Simulation summary

compound & system & theory & principal ¹³C hyperfine value (smallest in size) [MHz] & principal ¹³C hyperfine value (middle in size) [MHz] & principal ¹³C hyperfine value (largest in size) [MHz] & core-polarization part of the isotropic ¹³C hyperfine coupling [MHz] \\
\hline
4H-silicon carbide & Cl replacing C adjacent to Al replacing Si, 4H polytype, charge -1, spin 1/2, on the hexagonal site of C and the quasi-cubic site of Si, about C1 symmetry, nucleus: C with 4 Si at 1.83 to 1.90 Å, 1.83 Å from the atom with the most spin & HSE06 & 24.1 & 24.4 & 31.0 & -0.53 \\
cubic diamond (carbon) & Mg at a substitutional site adjacent to B at a substitutional site, charge 0, spin 1/2, about Cs symmetry, nucleus: C with 4 C at 1.48 to 1.55 Å, 1.48 Å from the atom with the most spin & HSE06 & -14.5 & -17.9 & -19.6 & 1.02 \\